Simulation summary

Compound; Space group; Functional; Atomic volume [Å3/atom]
rhombohedral Ti₃ZrSe₈; R3̄m; r2SCAN+rVV10; 24